At the HSE06 level, Zn on Hf's site near the interface of amorphous HfO2 on amorphous InGaZn4O7 (1.1 Å into the amorphous HfO2 from interface 2, at a site bonded to 6 O) (remark: one site in one model; this method missed its lab check) shows an isotropic O-17 hyperfine coupling of the atom with the most spin (charge state -1) of -61.2 MHz.
At the ωB97M-V/SMD//B3LYP-D4 level, the second reaction intermediate (IM2) in the aqueous-phase Si–O scission of the SiO2 model cluster Si(OH)3-OSiH3 by H3PO4 (2 further explicit waters, etchant at 1 mol/L, associative path; at this point: adduct) (remark: a structure keeps a stray imaginary mode) shows a Si-O Wiberg bond order (bond to the leaving group) of 0.35, an intrinsic atomic orbital charge on the central Si of 1.89 e and an intrinsic atomic orbital charge on the leaving O of -0.84 e.
According to PBEsol on HSE06 geometries, Zn on Si's site next to interstitial Ni in diamond cubic Si in Fd-3m (charge -1, spin 1/2, about Cs symmetry, nucleus: Si with 4 Si at 2.36 Å, 5.88 Å from the atom with the most spin, mean of 2 alike) has a net spin on the atom (in its Voronoi cell) of 0.020 electrons.
According to ωB97M-V/SMD//B3LYP-D4, the fifth intermediate in the aqueous cleavage of the Si-N bond of SiF3-NHSiF3 (a cluster model of silicon nitride) by HF2⁻ (3 further explicit waters, etchant at 1 mol/L, associative path; at this point: adduct) has a Si-N Wiberg bond order (bond to the leaving group) of 0.36, an intrinsic atomic orbital charge on the central Si of 1.98 e, an intrinsic atomic orbital charge on the leaving N of -1.00 e and a Si-O Wiberg bond order (new bond) of 0.51.
According to r²SCAN, an ordered alloy with osmium at a site fraction x = 1/16 on the copper sublattice of Cu (copper) in Fm-3m, No. 225 (neutral Cu15Os cell with Im-3m symmetry, [110] tension, lateral contraction and shears free to relax) (remark: run without spin, though a magnetic state lies lower at the highest stress) has a transverse strain (along [001], at 10% tensile strain) of -12.2 %.
At the r²SCAN+rVV10 on rescaled r²SCAN geometries level, argon hopping between interstitial positions in AlTi2C in P6_3/mmc, No. 194 (along the migration path, Ar displaces a host Al atom and occupies its site) (remark: not checked against measurements; one hop wasn't confirmed by a DFT saddle, so a barrier may be higher; a lower path may have been missed) shows a migration barrier for diffusion within the (001) plane (without zero-point energy) of 0.65 eV and a migration barrier for diffusion within the (001) plane (with zero-point energy from r2SCAN) of 0.63 eV.
According to rev-vdW-DF2, CH2CH2I adsorbed on Ir(111) precovered with 7.8 Cl per nm² (1.03 nm² cell) (remark: the search may have missed a lower arrangement of the layer) has a net Bader charge on the adsorbate of -0.03 e, a work function change on adsorption of 0.10 eV and a highest harmonic wavenumber of the adsorbate of 3124 cm-1.
At the DD-r²SCAN level, a scandium atom occupying a silicon lattice site (Sc_Si) in 3C-silicon carbide in F-43m, No. 216 (minimum-energy configuration at every charge state) (remark: the spin is unsure; not checked against measurements) shows a relaxation volume (charge +1, Fermi level at the valence band top) of 9.2 Å³, a relaxation volume (charge +1, Fermi level at the conduction band bottom) of 8.9 Å³, a slope of the formation energy with tensile biaxial strain in the (001) plane (charge +1, Fermi level at the valence band top, minimum over orientations) of -189 meV/%, a slope of the formation energy with tensile biaxial strain in the (001) plane (charge +1, Fermi level at the valence band top, maximum over orientations) of -178 meV/%, a slope of the formation energy with tensile strain under uniaxial stress along [110] (charge +1, Fermi level at the valence band top, minimum over orientations) of -104 meV/% and a slope of the formation energy with tensile strain under uniaxial stress along [110] (charge +1, Fermi level at the valence band top, maximum over orientations) of -94 meV/%.
At the TASK level, interstitial C near the interface between nitrided SiO2 and the polar faces of 4H-SiC (2.2 Å into the amorphous SiO2 from interface 2, the C face, (000-1), of 4H-SiC against nitrided SiO2, bonded to 1 O + 1 Si at charge +2, bonded to 1 O + 2 Si at charge -2) (remark: one site in one model; includes a wider rearrangement of the stack; its rebonding leaves an atom further out short of a bond; the defect moves or rebonds away from this site; not converged with the cell's size; the same calculation in HSE06 missed its lab check) shows a transition level above valence band of 4H-SiC (0/-2) of 2.91 eV.
According to PBEsol, the band of the rock of CH3 bonded to Si (the 3rd highest in wavenumber of 3 such; one mode per cell) at the reacting site after the step SiMe3(NMe2) → SiMe3* + NMe2* on bare GaN(10-10) (1.0 nm² cell) (remark: not checked against measurements; the product may have lower forms; rough, from few k-points) has an infrared intensity (per cell, summed over both in-plane directions) of 3.3 km/mol.
According to r²SCAN, (100) cleavage through a layer of substitutional Cd on Mo sites in Mo (molybdenum) in Im-3m, No. 229 (2.52 Cd atoms/nm² (1 per 4 primitive surface cells), charge-neutral supercell, cleaved between atomic layers 1.58 Å apart) (remark: not checked against measurements; r2SCAN probably overstates the clean faces' magnetism) has a relaxed work of separation (both faces together) of 5.57 J/m².
According to r²SCAN+rVV10, a C atom (in a molecule with no bond to the surface; bonded to 2 H and 2 C; one of 2 alike) of intact adsorbed tricarbonyl(1,3-cyclohexadiene)ruthenium on hydroxyl-covered (0001) face of alpha-Al2O3 bearing 15.3 bridged OH groups per square nanometre (areal coverage of 0.73 per square nanometer) has a shortest bond length C-H of 1.09 Å, a longest bond length C-H of 1.10 Å, a shortest bond length C-C of 1.51 Å, a longest bond length C-C of 1.54 Å and a height above the adsorbate-free surface's top heavy atom of 5.4 Å.
According to HSE06 on r²SCAN geometries, an O atom (bonded to 2 Ga and 1 Zn; 3.20 Å from the defect) at an O vacancy holding one H (charge +1; as H on metal; the missing O was bonded to 1 In, 2 Ga and 1 Zn; nearest metals Ga at 1.8 Å, Zn at 2.1 Å, Ga at 2.3 Å, In at 2.4 Å and Ga at 3.5 Å) in a-In–Ga–Zn–O with cation ratio In:Ga:Zn = 1:4:1 (remark: such values missed their lab check; a learned potential made the glass) has a quadrupole coupling C_Q of ¹⁷O of 4.41 MHz.
According to LAK on r²SCAN geometries, InGaZnO4 in the R3m structure with 11.1% Mn occupancy of the In positions (dopant density 1.4×10²¹ cm⁻³) (layered Ga/Zn ordering, periodically repeated neutral impurities, r2SCAN lattice of the pure host crystal, spin-orbit coupling not included) (remark: not checked against measurements; other states lie between the host-like edges) has a computed change in the band gap on doping (between the host-like band edges) of 0.083 eV.
At the PBE0-D3(BJ)/SMD//B3LYP-D4 level, the aqueous oxidation of the Si-Ge bond of SiH3-GeH3 (a cluster model of SiGe) by ClO⁻ (3 further explicit waters, etchant at 1 mol/L, one-step oxidation) (remark: this method missed its lab check; the change with temperature is unreliable; only the oxidant's O transfer was searched, and its Cl transfer may be much faster; ωB97M-V's barriers for Ge and SiGe are far above those from measured etch rates) shows a log10 of the Eyring rate per bond in s⁻¹ (80 °C, 1 mol/L of etchant) of 3.4.
According to RPBE, Ni migration by the vacancy mechanism in θ-TaN in P-6m2 (path: the lowest for long-range travel within one plane, on Ta's site, paired with a vacancy of Ta) (remark: not checked against measurements) has a migration barrier of 2.70 eV.
At the LAK on r²SCAN geometries level, an O atom (bonded to 2 Ga and 2 Zn; 3.93 Å from the defect) at interstitial H (charge -1; as H on metal; nearest metals Zn at 1.6 Å, Zn at 1.8 Å, Ga at 3.1 Å, Ga at 3.2 Å and Zn at 3.3 Å) in amorphous gallium zinc oxide with an atomic Ga:Zn ratio of 1:1 (remark: such values missed their lab check; a learned potential made the glass; usually not the lowest form at this charge) shows a quadrupole coupling C_Q of ¹⁷O of 3.18 MHz.
According to ωB97M-V//ωB97X-D3(BJ), the gas-phase protolysis MoO2(acac)2 + CH3CH(CH3)OH → MoO2(CH3CH(CH3)O)(acac) + Hacac (Hacac: acetylacetone (enol), acac: acetylacetonate) (remark: this method missed its lab check on transition metals' reaction enthalpies) has a reaction enthalpy at 298 K of 24.1 kJ/mol, a Gibbs energy of reaction at 100 °C and 1 bar of 18.1 kJ/mol, a Gibbs energy of reaction at 200 °C and 1 bar of 17.0 kJ/mol, a Gibbs energy of reaction at 300 °C and 1 bar of 16.0 kJ/mol and a Gibbs energy of reaction at 400 °C and 1 bar of 15.1 kJ/mol.
According to rev-vdW-DF2, SiCl4 adsorbed on Si-terminated tetragonal MoSi2(112) precovered with 6.5 Br per nm² (1.24 nm² cell) (remark: this method missed its lab check on clean surfaces; the surface itself rearranges; the layer has a lower arrangement that the search missed) has an adsorption energy (negative if bound) of -0.37 eV and a change in adsorption energy from the clean surface (positive if weaker) of 0.04 eV.
According to LDA, Zn/Si co-substituted AlN in the layered hexagonal phase, kept flat, with cation-site fractions of 16.7% and 16.7%, respectively (εxx = εyy = +2% referred to the wurtzite phase's (0001) plane, one SQS realization, Al32Zn8Si8N48) (remark: not checked against measurements) has an energy relative to the wurtzite film of 350.5 meV per formula unit.
According to PBEsol ΔSCF on r²SCAN+rVV10 geometries, a Si atom (in SiH3; bonded to 3 H, and to N of the surface) of reacted SiH3Cl (split into SiH3 (on N and Ti) and Cl (on Ti)) on bare TiN(100) (coverage 0.86 per nm²) (remark: its lab check passed, but had no case like this; other products may be lower) has a core-level Si 2p3/2 binding energy (from the Fermi level, calibrated to one measured line) of 101.50 eV.
At the r²SCAN+rVV10 on rev-vdW-DF2 geometries level, an ordered monolayer of the silanetriol C10H7F17O3Si (O-H* + R-Si(OH)3 → O-Si(OH)2R* + H2O, R = 1H,1H,2H,2H-perfluorodecyl) on hydroxylated monoclinic HfO2(001), with 7.6 bridging OH per nm² (2.53 molecules per nm², 2 per cell) (remark: not checked against measurements; the silanes aren't cross-linked) shows a reaction energy per molecule (from the uncoated surface and the gas, negative if favourable) of -1.86 eV.
According to harmonic transition-state theory on optB88-vdW//rev-vdW-DF2, H* + Ni(CH2CHCH2)2* → CH3CHCH2* + Ni(CH2CHCH2)* on Al-terminated NiAl(100) (remark: the same calculation in rev-vdW-DF2 missed its lab check on barriers; only an estimate, as no saddle converged) has a log10 of the forward rate constant in s⁻¹ (200 °C, per site at unit coverages) of 3.0, a log10 of the forward rate constant in s⁻¹ (300 °C, per site at unit coverages) of 5.0, a log10 of the forward rate constant in s⁻¹ (400 °C, per site at unit coverages) of 6.4 and a log10 of the backward rate constant in s⁻¹ (300 °C, per site at unit coverages) of -1.5.
At the r²SCAN level, a free-standing [110] nanowire (d = 1.54 nm) of Nb (niobium) in Im-3m, No. 229 (48 atoms/cell) (remark: this method missed its lab check on elements' work functions; magnetic here, unlike the bulk, perhaps spuriously) shows a work function of 3.78 eV.
At the PBE0-D3(BJ)//ωB97X-D3(BJ) level, gaseous Cu(thd)2 (name: bis(2,2,6,6-tetramethyl-3,5-heptanedionato)copper) (remark: not checked against measurements; a ground state's spin is unsure) shows an adiabatic ionization energy of 7.47 eV.
According to HSE06 on r²SCAN geometries, an In atom (bonded to 6 O at 2.10 to 2.38 Å) in amorphous In-Ga-Zn oxide (In:Ga:Zn = 3:2:1) (defect-free, quenched sample 5) (remark: such values missed their lab check, which had only other elements; a learned potential made the glass) has a quadrupole coupling C_Q of ¹¹⁵In of 300 MHz.
At the transition-state theory with Eckart tunneling on r²SCAN-D4//ωB97X-D3(BJ) level, the gas-phase reaction MoOCl4 + CH3SH → MoO(CH3S)Cl3 + HCl (remark: the same calculation in ωB97M-V missed its lab check on rates) shows a log10 of the rate constant in cm³ molecule⁻¹ s⁻¹ (100 °C, high-pressure limit) of -15.2, a log10 of the rate constant in cm³ molecule⁻¹ s⁻¹ (200 °C, high-pressure limit) of -15.0, a log10 of the rate constant in cm³ molecule⁻¹ s⁻¹ (300 °C, high-pressure limit) of -14.9 and a log10 of the rate constant in cm³ molecule⁻¹ s⁻¹ (400 °C, high-pressure limit) of -14.7.
At the PBEsol on r²SCAN geometries level, Pt migration by the vacancy mechanism in TiSi2 in Cmcm (on Si's site, paired with a vacancy of Si, axes a < c < b, rich limits set by the pure elements or spontaneous vacancies, ignoring other compounds) (remark: the same calculation in r2SCAN missed its lab check; diffusion in real samples may be far faster) shows an activation energy of diffusion with equilibrium vacancies (Ti-rich) of 1.65 eV and an activation energy of diffusion with equilibrium vacancies (Si-rich) of 2.66 eV.
According to B3LYP-D4/C-PCM with no outer waters, [Hf(C10H14N2O8)(H2O)2]2+ in water (square antiprismatic, singlet, ligand bound by 2 amine N and 4 carboxyl O, protonated at carboxyl O ×2; ligand, in any protonation state: ethylenediaminetetraacetate) has a highest harmonic wavenumber of 3816 cm-1.
At the rev-vdW-DF2 level, the reaction Rh(acac)(cod)* → Rh(acac)* + cod* on Rh(211) precovered with 5.6 CH3 per nm² (1.78 nm² cell, acac: acetylacetonate, cod: 1,5-cyclooctadiene) (remark: the layer rearranges into a higher form than its reference, and a lower one may exist; a lower path may have been missed; DFT didn't follow the whole path) shows a Rh-C distance in the transition state (breaking bond) of 2.37 Å, a magnitude of the transition state's imaginary frequency (rigid slab) of 89 cm-1, a net Bader charge on the adsorbate in the transition state of -0.08 e and a zero-point correction to the forward barrier of 0.04 eV.
At the HISS level, Tc on Si's site in β-Si3N4 in P63/m (net spin 1 μB at charge 0 and 0 μB at charge -1) (remark: this method missed its lab check) shows a transition level above valence band (0/-1) of 3.51 eV and a transition level below conduction band (0/-1) of 3.12 eV.
At the RPBE on rescaled PBEsol geometries level, the (3 0 1) face of Co (cobalt) in Fm-3m, No. 225 (unreconstructed (100) vicinal) (remark: not checked against measurements) shows a surface energy of 2.4 J/m2. In experiments on Co (Fm-3m), the mean surface energy is 2.282 J/m² (high temperature, near melting point).